Within PBE+SOC, WC-type niobium nitride (uniaxially strained by +3% along [1-100]) is found to have a density of states within about 0.2 eV of the Fermi level of 0.116 states/eV per atom.